DFT results

DFT (r2SCAN) run on KGaPo2 (space group I4/mcm), Ge substituting for Ga, 1 in 8 (remark: doubtful) finished: M_tot per cell = 0.500 Bohr magnetons, largest single-site spin moment (m_max) = 0.043 Bohr magnetons
DFT (PBEsol) run on Fe4Co (space group No. 69) (remark: doubtful: two programs disagree under PBEsol) finished: near-Fermi-level density of states (DOS, window half-width ≈ 0.2 eV) = 0.985 states/eV per atom
hybrid DFT (HSE06) run on Cd3Zn2SeTe4 (space group R3m), (11-20) surface, 4.4 Å film finished: theoretical VBM–CBM gap = 2.86 eV
DFT (r2SCAN) run on PtAg3(100) slab (space group No. 139), 4.0 Å thin film finished: near-Fermi-level density of states (DOS, window half-width ≈ 0.2 eV) = 0.408 states/eV per atom
rev-vdW-DF2 run on AuAsTe(100) slab (space group No. 2), 11.8 Å thin film finished: electron work function = 4.91 eV
DD-r2SCANH run on Zn4S2SeTe (space group No. 82) finished: theoretical largest energy gap near the Fermi level = 2.959 eV, theoretical energy separation between the highest filled and lowest empty states = 2.959 eV
r2SCAN+D3(BJ)-ATM run on RbLi2InCl6 (space group R-3), neutral In interstitial, 30-atom cell, from the pure elements (remark: doubtful: it includes the strain energy of another functional's geometry) finished: formation energy E_f = 1.35 eV
DFT (LDA) run on GeGaSbSe (space group P3m1) (remark: doubtful: it relaxed to a cell whose proportions differ from the given one's by over 8%) finished: C44 = 19.32 GPa, ν (Hill average) = 0.244
TASK run on TiRuIrAl (space group F-43m), (110) surface, 6.4 Å film finished: electron work function = 4.38 eV
hybrid DFT (HSE06) run on Zr5In(100) slab (space group No. 65), 6.6 Å thin film finished: theoretical VBM–CBM gap = 0.00 eV
rev-vdW-DF2 run on La2Ir3RhGe4 (space group No. 115) finished: near-Fermi-level density of states (DOS, window half-width ≈ 0.4 eV) = 0.558 states/eV per atom
DFT (PBEsol) run on Pd12In3Sn (space group No. 123), Hg_In (site 1 of 2), on 1 of 6 sublattice sites finished: ΔE_sub = 1.25 eV